Silicon substituting for phosphorus in Al$_4$N$_3$P (No. 6) (substitution level 1/4) was studied in PBEsol (remark: doubtful), where its net magnetic moment of the simulation cell (spin only) equals 0.184 Bohr magnetons and its max. atomic spin moment m$_s$ equals 0.011 Bohr magnetons.

Within PBEsol, a neutral F vacancy in NaBaGaF6 (P312) (27-atom cell) is found to have a net magnetic moment of the simulation cell (spin only) of 1 Bohr magnetons and a max. atomic spin moment m$_s$ of 0.146 Bohr magnetons.

Within LDA, tungsten substituting for tin in Sn$_6$SiO$_8$ (No. 119) (substitution level 1/12) (remark: doubtful: the moment doesn't fit the electron count, so bands are partly filled on this k-mesh) is found to have a net magnetic moment of the simulation cell (spin only) of 2.75 Bohr magnetons and a max. atomic spin moment m$_s$ of 1.888 Bohr magnetons.

Tantalum substituting for zinc in wurtzite ZnSe (No. 186) (4.17% Ta-doped) was studied in PBEsol (remark: doubtful: the moment doesn't fit the electron count, so bands are partly filled on this k-mesh), where its net magnetic moment of the simulation cell (spin only) equals 2.75 Bohr magnetons and its max. atomic spin moment m$_s$ equals 1.310 Bohr magnetons.

Within PBEsol+SOC, titanium substituting for aluminum in AgAlTe$_2$ (No. 122) (25% Ti-doped) is found to have a net magnetic moment of the simulation cell (spin only) of 1.003 Bohr magnetons, a max. atomic spin moment m$_s$ of 0.858 Bohr magnetons and a largest orbital moment magnitude on any atom of 0.029 Bohr magnetons.

Within PBEsol, germanium substituting for molybdenum in La$_2$MoO$_6$ (No. 142) (substitution level 1/4) is found to have a net magnetic moment of the simulation cell (spin only) of 2 Bohr magnetons and a max. atomic spin moment m$_s$ of 0.238 Bohr magnetons.

Within r²SCAN+rVV10, a neutral lead-on-sulfur antisite defect in MgPb$_2$SSe$_2$ (No. 156) (24-atom supercell) (remark: doubtful: the moment doesn't fit the electron count, so bands are partly filled on this k-mesh) is found to have a net magnetic moment of the simulation cell (spin only) of 1.889 Bohr magnetons and a max. atomic spin moment m$_s$ of 0.675 Bohr magnetons.

Titanium substituting for aluminum (site 2 of 3) in Al$_4$CO$_4$ (No. 36) (substitution level 1/24) was studied in SOGGA, where its net magnetic moment of the simulation cell (spin only) equals 0.993 Bohr magnetons and its max. atomic spin moment m$_s$ equals 0.808 Bohr magnetons.

The neutral molybdenum vacancy in V$_2$WMoTe$_8$ (No. 156) (48-atom supercell) was studied in SCAN+rVV10 (remark: doubtful), where its net magnetic moment of the simulation cell (spin only) equals 8 Bohr magnetons.

Within N12, vanadium substituting for chromium in Sc$_2$CrIr$_5$B$_2$ (No. 127) (substitution level 1/4) (remark: doubtful) is found to have a net magnetic moment of the simulation cell (spin only) of 8.95 Bohr magnetons.

Within r²SCAN+rVV10, a neutral Co interstitial in 4H-SiC (P63mc) (72-atom cell) is found to have a net magnetic moment of the simulation cell (spin only) of 1 Bohr magnetons and a max. atomic spin moment m$_s$ of 0.685 Bohr magnetons.

Rhodium substituting for silicon in zircon (ZrSiO$_4$) (25% Rh-doped) was studied in rSCAN, where its net magnetic moment of the simulation cell (spin only) equals 1 Bohr magnetons and its max. atomic spin moment m$_s$ equals 0.617 Bohr magnetons.

Within r²SCAN+rVV10, Fe substituting for Ni in La2NiRuO6 (P21/c) (1 in 4) is found to have a net magnetic moment of the simulation cell (spin only) of 18 Bohr magnetons and a max. atomic spin moment m$_s$ of 3.862 Bohr magnetons.

Na substituting for Ga in delafossite CuGaO2 (R-3m) (25% Na) was studied in WC, where its net magnetic moment of the simulation cell (spin only) equals 2 Bohr magnetons and its max. atomic spin moment m$_s$ equals 0.300 Bohr magnetons.

Within LDA, a carbon-on-nitrogen substitution in CaSnN2 (I-42d) (1 out of 16) is found to have a net magnetic moment of the simulation cell (spin only) of 1 Bohr magnetons and a max. atomic spin moment m$_s$ of 0.698 Bohr magnetons.

Within MS-PBEl, oxygen substituting for nitrogen (site 3 of 7) in Sc$_4$In$_3$N$_7$ (No. 44) (substitution level 1/14) (remark: doubtful) is found to have a net magnetic moment of the simulation cell (spin only) of 0.220 Bohr magnetons and a max. atomic spin moment m$_s$ of 0.038 Bohr magnetons.